Computed values

| compound | space group | theory | CIELAB lightness L* | a* value | b* (CIELAB color) | metric chroma C*ab |
|---|---|---|---|---|---|---|
| BaPdSn2 | R-3m | r²SCAN | 70 | 2 | 1 | 2 |
| Mg11Cu4Zn9 | Cmmm | r²SCAN | 93 | -1 | 1 | 2 |